Simulation summary

Formula  Symmetry  Case  Method  Remark  Result
bare Al(111)  -  band of the antisymmetric deformation of CH3 bonded to Al (mixed with the antisymmetric deformation of CH3 bonded to Si; 2 modes per cell) at the reacting site after the step SiMe3* → SiMe2* + Me* (earlier: SiMe3(NMe2) dissociates at its bond to NMe2), 1.1 nm² cell  PBEsol  such values missed their lab check in r2SCAN+rVV10; the product may have lower forms  harmonic wavenumber (intensity-weighted mean) 1362 cm-1
4H-CSi  P6₃mc  P–S defect pair (P_Si–S_C), 4H polytype, charge +1, Cs symmetry, local vibrational mode: the 3rd highest of 3, mostly of atoms other than the defect's P, in a phonon gap  RPBE at r²SCAN's lattice  its lab check passed, but had no case like this  harmonic wavenumber 677 cm-1
theta-Al₂O₃  -  Ga–H defect pair (Ga_Al–Hᵢ), charge -1, C1 symmetry, local vibrational mode: the 2nd highest of 3  PBEsol at r²SCAN's lattice  -  harmonic wavenumber 1739 cm-1
α-cristobalite SiO2(101) with 4.9 single silanols per nm²  -  band of the O-H stretch of OH bonded to Si (the higher in wavenumber of 2 such; one mode per cell) at the reacting site after the step O-SiMe3* + Si2Cl6 → O-Si(SiCl3)Cl2* + SiMe3Cl (earlier: SiMe3(NMe2) binds at O-H and loses NMe2 as HNMe2; SiCl3 = trichlorosilyl), 1.6 nm² cell  PBEsol  such values missed their lab check in r2SCAN+rVV10; the product may have lower forms  harmonic wavenumber 3669 cm-1
pristine Ir(111)  -  band of the umbrella of CH3 bonded to Si (3 modes per cell) at the reacting site after the step SiHMe3 → SiMe3* + H*, lateral cell size 1.0 nm²  PBEsol  such values missed their lab check in r2SCAN+rVV10; the product may have lower forms  harmonic wavenumber (intensity-weighted mean) 1197 cm-1
amorphous InGaZnO₄ surface with 6.9 OH groups per nm²  -  band of the O-H stretch of hydrogen-bonded OH bonded to two Zn (one mode per cell) at the reacting site before the step O-H* + O-SiH2(NHtBu)* → (O)2SiH2* + tBuNH2 (earlier: SiH2(NHtBu)2 binds at O-H and loses NHtBu as tBuNH2), lateral cell size 1.2 nm²  PBEsol  such values missed their lab check in r2SCAN+rVV10; one small patch, and a learned potential made the glass  harmonic wavenumber 3456 cm-1
otherwise H-terminated Si(110)  -  band of the antisymmetric Sn-Cl stretch of Cl bonded to Sn (2 modes per cell) at the reacting site after the step SnCl4(g) → SnCl3* + Cl* (at two bonded surface atoms (bare Si and bare Si)), lateral cell size 1.3 nm²  r²SCAN+rVV10  the product may have lower forms  harmonic wavenumber (intensity-weighted mean) 354 cm-1; harmonic wavenumber with D in place of H 354 cm-1
β-Si₃N₄(0001) surface terminated with 6.0 OH and 6.0 NH per nm²  -  band of the Si-O stretch of OH bonded to Si (4 modes per cell) at the reacting site before the step O-H* + Hf(NMe2)4 → O-Hf(NMe2)3* + HNMe2, lateral cell size 1.5 nm²  r²SCAN+rVV10  such values missed their lab check in r2SCAN+rVV10  harmonic wavenumber (intensity-weighted mean) 920 cm-1; harmonic wavenumber with D in place of H 919 cm-1
hexagonal GaN  -  Li–Mn defect pair (Li_Ga–Mn_Ga), charge 0, Cs symmetry, local vibrational mode: the 3rd highest of 7, mostly of atoms other than the defect's Li, in a phonon gap  HSE06 at r²SCAN's lattice  its lab check passed, but had no case like this  harmonic wavenumber 486 cm-1
pristine Mo(110)  -  band of the Mo-C stretch of CH3 bonded to In and Mo (one mode per cell) at the reacting site after the step InMe3 → InMe2* + Me*, lateral cell size 1.1 nm²  PBEsol  such values missed their lab check in r2SCAN+rVV10; the product may have lower forms  harmonic wavenumber 406 cm-1
baddeleyite (O₂Zr)  -  Al–Si defect pair (Al_Zr–Si_Zr), charge -1, C1 symmetry, local vibrational mode: the 3rd highest of 3  PBEsol at r²SCAN's lattice  its lab check passed, but had no case like this; may lie within the host's longitudinal optical band  harmonic wavenumber (72-site cell, one k-point) 827 cm-1
β-Ga2O3  C2/m  Zr on Ga's site next to interstitial H, charge 0, at a 6-fold site of Ga, Cs symmetry, local vibrational mode: the highest of 3  PBEsol at r²SCAN's lattice  -  harmonic wavenumber (80-site cell, one k-point) 1444 cm-1
o-HfO₂  Pca2₁  Sr–H defect pair (Sr_Hf–Hᵢ), charge -3, C1 symmetry, local vibrational mode: the 3rd highest of 3  HSE06 at r²SCAN's lattice  -  harmonic wavenumber 1148 cm-1
bare Ru(0001)  -  loss peak (mostly the umbrella of CH3 bonded to N) in the infrared difference spectrum (after less before, reacting groups only, field normal to the surface, 20 cm-1 line width) of the step NMe2* → NMe* + CH3* (earlier: NMe2 is adsorbed alone), 1.0 nm² cell  r²SCAN+rVV10  such values missed their lab check in r2SCAN+rVV10; the product may have lower forms  harmonic wavenumber 1449 cm-1
AlN(101̄0) slab with a single H adsorbed on every top-layer N and a single NH₂ on every top-layer Al  -  band of the wag of NH2 bonded to Al and Hf (mixed with the bend of NH bonded to three Al; one mode per cell) at the reacting site after the step N-H* + N-Hf(NH2)3* → (N)2Hf(NH2)2* + NH3 (earlier: HfCl4 binds at N-H and loses Cl as HCl, then NH3 replaces the grafted group's Cl with NH2, releasing HCl (three times)), lateral cell size 0.9 nm²  rev-vdW-DF2  the product may have lower forms  harmonic wavenumber 887 cm-1
2H-MoS₂  -  C–C defect pair (C_S–C_S), 2H polytype, at the measured lattice, charge 0, D3h symmetry, local vibrational mode: the 5th highest of 5, mostly of atoms other than the defect's C and C, in a phonon gap  r2SCAN  its lab check passed, but had no case like this  harmonic wavenumber 273 cm-1; harmonic wavenumber (¹³C in place of ¹²C at both of the defect's C) 272 cm-1
zinc-blende Si₀.₅Ge₀.₅  F4̄3m  P–O defect pair (P_Ge–Oᵢ), an ordered alloy, charge +1, Cs symmetry, local vibrational mode: the 2nd highest of 7  HSE06 at r²SCAN's lattice  -  harmonic wavenumber (64-site cell, one k-point) 513 cm-1
zinc-blende GaP  F-43m  O on P's site next to interstitial H, charge 0, C3v symmetry, local vibrational mode: the highest of 4, mainly a stretch of Ga-H  PBEsol at r²SCAN's lattice  the cell may be too small  harmonic wavenumber (64-site cell, one k-point) 1969 cm-1
bixbyite In₂O₃  -  Ga–Si defect pair (Ga_In–Si_In), charge +1, C1 symmetry, local vibrational mode: the highest of 4 found about its light atoms, mainly a stretch of O-Si  HSE06 at r²SCAN's lattice  its lab check passed, but had no case like this  harmonic wavenumber 828 cm-1